First-principles data

formula & symmetry & theory & result \\
\hline
SrMn2P2 & I4/mmm & r2SCAN meta-GGA & V$_{zz}$ at the Sr nucleus -1.23 ×10²¹ V/m²; EFG asymmetry parameter η at the Sr site 0.00; abs(C$_{Q}$) for Sr 9.10 MHz; highest pure quadrupole resonance frequency of strontium 1.52 MHz; V$_{zz}$ at the Mn nucleus 3.05 ×10²¹ V/m²; EFG asymmetry parameter η at the Mn site 0.00 \\
La$_{2}$Ru$_{2}$Ge & #15 & r2SCAN meta-GGA & V$_{zz}$ at the La nucleus -13.7 ×10²¹ V/m²; EFG asymmetry parameter η at the La site 0.80; abs(C$_{Q}$) for La 68.4 MHz; highest pure quadrupole resonance frequency of lanthanum 13.7 MHz; V$_{zz}$ at the Ru nucleus -8.80 ×10²¹ V/m²; EFG asymmetry parameter η at the Ru site 0.91 \\
RbCeNiSe$_{3}$ & #63 & r2SCAN+rVV10 & V$_{zz}$ at the Rb nucleus -1.45 ×10²¹ V/m²; EFG asymmetry parameter η at the Rb site 0.99; abs(C$_{Q}$) for Rb 4.69 MHz; highest pure quadrupole resonance frequency of rubidium 2.70 MHz; V$_{zz}$ at the Ni nucleus 15.7 ×10²¹ V/m²; EFG asymmetry parameter η at the Ni site 0.67 \\
Pd7SbP2 & I4/mmm & r2SCAN meta-GGA & V$_{zz}$ at the Sb nucleus 5.61 ×10²¹ V/m²; EFG asymmetry parameter η at the Sb site 0.00; abs(C$_{Q}$) for Sb 73.6 MHz; highest pure quadrupole resonance frequency of antimony 22.1 MHz; V$_{zz}$ at the P nucleus 0.92 ×10²¹ V/m²; EFG asymmetry parameter η at the P site 0.00 \\
Bi$_{2}$GaSe$_{4}$Cl & #12 & r2SCAN+rVV10 & V$_{zz}$ at the Bi nucleus -17.2 ×10²¹ V/m²; EFG asymmetry parameter η at the Bi site 0.34; abs(C$_{Q}$) for Bi 175 MHz; highest pure quadrupole resonance frequency of bismuth 28.9 MHz; V$_{zz}$ at the Ga nucleus -5.72 ×10²¹ V/m²; EFG asymmetry parameter η at the Ga site 0.24 \\
Nd$_{2}$ScCrO$_{6}$ & #14 & r2SCAN+U & V$_{zz}$ at the Sc nucleus -0.44 ×10²¹ V/m²; EFG asymmetry parameter η at the Sc site 0.76; abs(C$_{Q}$) for Sc 2.35 MHz; highest pure quadrupole resonance frequency of scandium 0.473 MHz; V$_{zz}$ at the Cr nucleus 0.66 ×10²¹ V/m²; EFG asymmetry parameter η at the Cr site 0.42 \\
Hf$_{2}$AsP & #194 & r2SCAN meta-GGA & V$_{zz}$ at the Hf nucleus -7.38 ×10²¹ V/m²; EFG asymmetry parameter η at the Hf site 0.00; abs(C$_{Q}$) for Hf 602 MHz; highest pure quadrupole resonance frequency of hafnium 129 MHz; V$_{zz}$ at the As nucleus -0.31 ×10²¹ V/m²; EFG asymmetry parameter η at the As site 0.00 \\
Ba$_{2}$AgAu & #11 & r2SCAN meta-GGA & V$_{zz}$ at the Ag nucleus -6.02 ×10²¹ V/m²; EFG asymmetry parameter η at the Ag site 0.97 \\
Na$_{2}$LiAg$_{3}$Cl$_{6}$ & #12 & r2SCAN meta-GGA & V$_{zz}$ at the Na nucleus 0.134 ×10²¹ V/m²; EFG asymmetry parameter η at the Na site 0.23; abs(C$_{Q}$) for Na 0.338 MHz; highest pure quadrupole resonance frequency of sodium 0.171 MHz; V$_{zz}$ at the Li nucleus -0.029 ×10²¹ V/m²; EFG asymmetry parameter η at the Li site 0.20 \\
Li2Pb3ZrSe6 & C2/m & r2SCAN+rVV10 & V$_{zz}$ at the Li nucleus -0.022 ×10²¹ V/m²; EFG asymmetry parameter η at the Li site 0.42; abs(C$_{Q}$) for Li 0.021 MHz; highest pure quadrupole resonance frequency of lithium 0.011 MHz; V$_{zz}$ at the Zr nucleus 2.64 ×10²¹ V/m²; EFG asymmetry parameter η at the Zr site 0.35 \\
HfIrAl & Pnma & r2SCAN meta-GGA & V$_{zz}$ at the Hf nucleus 11.9 ×10²¹ V/m²; EFG asymmetry parameter η at the Hf site 0.02; abs(C$_{Q}$) for Hf 969 MHz; highest pure quadrupole resonance frequency of hafnium 208 MHz; V$_{zz}$ at the Al nucleus -1.51 ×10²¹ V/m²; EFG asymmetry parameter η at the Al site 0.52 \\
TlCaTaS$_{4}$ & #11 & r2SCAN+rVV10 & V$_{zz}$ at the Ta nucleus -11.5 ×10²¹ V/m²; EFG asymmetry parameter η at the Ta site 0.55; abs(C$_{Q}$) for Ta 884 MHz; highest pure quadrupole resonance frequency of tantalum 183 MHz \\
Hf4ZnC2P & P-6m2 & r2SCAN meta-GGA & V$_{zz}$ at the Zn nucleus -12.2 ×10²¹ V/m²; EFG asymmetry parameter η at the Zn site 0.00; abs(C$_{Q}$) for Zn 35.9 MHz; highest pure quadrupole resonance frequency of zinc 10.8 MHz; V$_{zz}$ at the C nucleus 0.18 ×10²¹ V/m²; EFG asymmetry parameter η at the C site 0.00 \\
BaAu$_{2}$SnSe$_{3}$S & #1 & r2SCAN+rVV10 & V$_{zz}$ at the S nucleus -11.7 ×10²¹ V/m²; EFG asymmetry parameter η at the S site 0.78; abs(C$_{Q}$) for S 19.7 MHz; highest pure quadrupole resonance frequency of sulfur 10.8 MHz \\
LaYNiPd & #38 & r2SCAN meta-GGA & V$_{zz}$ at the La nucleus -5.71 ×10²¹ V/m²; EFG asymmetry parameter η at the La site 0.36; abs(C$_{Q}$) for La 28.4 MHz; highest pure quadrupole resonance frequency of lanthanum 6.01 MHz; V$_{zz}$ at the Y nucleus -1.62 ×10²¹ V/m²; EFG asymmetry parameter η at the Y site 0.80 \\
LaNi2As2 & I4/mmm & r2SCAN meta-GGA & V$_{zz}$ at the La nucleus -1.07 ×10²¹ V/m²; EFG asymmetry parameter η at the La site 0.00; abs(C$_{Q}$) for La 5.34 MHz; highest pure quadrupole resonance frequency of lanthanum 1.14 MHz; V$_{zz}$ at the Ni nucleus 1.52 ×10²¹ V/m²; EFG asymmetry parameter η at the Ni site 0.00 \\